Simulation summary

1. Ba2LaFe3O9(110) surface (P4/mmm): r²SCAN surface energy 1.0 J m-2
2. ZnBeO2(010) surface (Pna2_1): r²SCAN surface energy 1.3 J m-2
3. Ti3Be2Si3(114) surface (Cmcm): r²SCAN surface energy 2.0 J m-2
4. Cu6CrO8(111) surface (Fm-3m): r²SCAN surface energy 0.8 J m-2
5. Cs2Ba2O3(100) surface (P2_1/c): r²SCAN surface energy 0.3 J m-2
6. chalcopyrite ZnSnAs2 (I-42d), (211) surface: r²SCAN surface energy 0.7 J m-2
7. antiperovskite Sc3InN(111) surface: r²SCAN surface energy 1.8 J m-2
8. ScMo2O6(010) surface (P2_1/c): r²SCAN surface energy 1.1 J m-2
9. Hf2TiN2(20-1) surface (C2/m): r²SCAN surface energy 1.8 J m-2
10. RbPb2F5 (Immm), (011) surface: r²SCAN+rVV10 surface energy 0.3 J m-2
11. TiCr2Ni9 (P4/mmm), (113) surface: PBEsol surface energy 2.4 J m-2
12. pyrazine (C4H4N2), (201)-oriented surface: r²SCAN+rVV10 surface energy 0.1 J m-2
13. Sc3HgN (Pm-3m), (100) surface: r²SCAN surface energy 1.6 J m-2
14. half-Heusler ZrCoBi(331) surface, no spin: r²SCAN+rVV10 (remark: may be polar) surface energy 2.0 J m-2
15. V-phase Ti4Ni4Si7(211) surface, no spin: r²SCAN surface energy 2.0 J m-2
16. CuZnTe2(102) surface (I-42d): r²SCAN+rVV10 surface energy 0.5 J m-2
17. LaVGe3(21-30) surface (P6_3/mmc): PBEsol surface energy 1.3 J m-2
18. HfAsTe(010) surface (Immm): r²SCAN+rVV10 surface energy 0.8 J m-2
19. CuAl2-type iron hemiboride(112) surface: r²SCAN surface energy 2.6 J m-2
20. ZrCr2 (Cmcm), (110) surface: r²SCAN surface energy 2.0 J m-2
21. ZnMoN2(10-12) surface (P6_3mc): r²SCAN surface energy 2.2 J m-2
22. Sr3Ga2O6(001) surface (I4/mmm): r²SCAN+rVV10 surface energy 0.9 J m-2
23. cubic scandium(III) fluoride(100) surface: r²SCAN+rVV10 surface energy 0.7 J m-2
24. C2ONSF(112) surface (Pca2_1): r²SCAN+D4 surface energy 0.1 J m-2
25. Al2CS(110) surface (I-42d): r²SCAN+rVV10 surface energy 1.8 J m-2
26. antifluorite distrontium silicide(110) surface: r²SCAN surface energy 0.6 J m-2
27. AgPbF6(100) surface (P-1): r²SCAN surface energy 0.2 J m-2
28. Ca5Y3S8 (R-3m), (01-12) surface: r²SCAN+rVV10 surface energy 0.7 J m-2
29. ZnIn2SnP4(101) surface (I-42m): r²SCAN surface energy 0.8 J m-2
30. LaMn2GeN(112) surface (Cmcm): r²SCAN surface energy 1.1 J m-2
31. TiCoSi(101) surface (Pnma): r²SCAN surface energy 2.3 J m-2
32. Sc3TiO6(14-50) surface (R-3): r²SCAN (remark: may be polar) surface energy 1.5 J m-2